Calculated properties

Task: estimate the GGA-PBEsol result for Sc2FeCo3 in R-3m.
Answer: density of electronic states g(E) within roughly 0.4 eV on either side of the Fermi level 1.069 states/eV per atom, degree of spin polarisation around E_F -24.55 % and maximum site-projected spin moment 1.933 μ_B

Q: What does HSE give for a W-for-La substitution in La2Cu2O5 in Pbam (1 of 8 replaced) (remark: doubtful: the run may have ended in a false, metastable or unconverged electronic or spin state)?
A: The density of electronic states g(E) within roughly 0.4 eV on either side of the Fermi level is 0.128 states/eV per atom.

Q: What does BEEF-vdW give for a Br-for-S substitution (next to 3 Ba and 3 Y) in BaY2S3 in P-3m1 (16.7% Br doping)?
A: The density of electronic states g(E) within roughly 0.4 eV on either side of the Fermi level is 0.462 states/eV per atom.

Task: estimate the HSE result for a Sb-for-Ta substitution in D022 TaAl3 in I4/mmm (1 of 9 replaced).
Answer: density of electronic states g(E) within roughly 0.4 eV on either side of the Fermi level 0.259 states/eV per atom